DFT results

β-Ga2O3 (C2/m) with Nb on 8.33% of the Ga sites (3.2×10²¹ cm⁻³), periodic array of neutral dopants, site beside 6 O, at the undoped r2SCAN lattice, site symmetry m, no spin-orbit coupling by DFT (r2SCAN) (remark: the same calculation in HSE06 missed its lab check; dopant states pin the Fermi level, so the carrier count is an estimate) -> Fermi level position above the VBM 3.995 eV, optical band gap widening 1.029 eV